1. Mg5STe4 (I-4m2), (100) surface, 6.7 Å film: r²SCAN ⟨dNN⟩ 2.645 Å, separation of the film's two opposite outermost atomic planes 4.972 Å, shortest nearest-neighbor distance 2.422 Å
2. Al4CoTi, film with its surfaces parallel to the (010) planes, ≈10-Å-thick layer with the outermost Al substituted by Ge, indices in the ordered crystal's lattice basis: PBEsol ⟨dNN⟩ 2.512 Å, thickness between the outermost atoms 8.253 Å, distance from a substituted site to the nearest host atom in the film 2.395 Å
3. ordered Ba0.5Ca0.5Ni2Ge (No. 187), (11-20) face, slab thickness = 10.2 Å: r²SCAN ⟨dNN⟩ 2.494 Å, separation of the film's two opposite outermost atomic planes 9.576 Å, shortest nearest-neighbor distance 2.310 Å
4. B2 SeTh, (110) face, slab thickness = 15.3 Å: r²SCAN ⟨dNN⟩ 3.126 Å, separation of the film's two opposite outermost atomic planes 12.93 Å, shortest nearest-neighbor distance 3.078 Å
5. ordered Hf2CSi0.5Ge0.5 (No. 187), (11-20) face, slab thickness = 6.5 Å: r²SCAN (remark: doubtful: the cell's symmetry or starting geometry may have kept it from a lower structure) ⟨dNN⟩ 2.227 Å, separation of the film's two opposite outermost atomic planes 4.985 Å
6. BaGa2Ni (No. 166), (11-20) face, slab thickness = 10.4 Å: r²SCAN ⟨dNN⟩ 2.657 Å, separation of the film's two opposite outermost atomic planes 9.342 Å, shortest nearest-neighbor distance 2.370 Å
7. CsSnSbBr6 (P312), (11-20) surface, 11.2 Å film: PBEsol ⟨dNN⟩ 2.778 Å, separation of the film's two opposite outermost atomic planes 9.942 Å, shortest nearest-neighbor distance 2.584 Å
8. Ag2Cu2In (No. 166), (10-11) face, slab thickness = 7.5 Å: r²SCAN ⟨dNN⟩ 2.593 Å, separation of the film's two opposite outermost atomic planes 6.451 Å, shortest nearest-neighbor distance 2.393 Å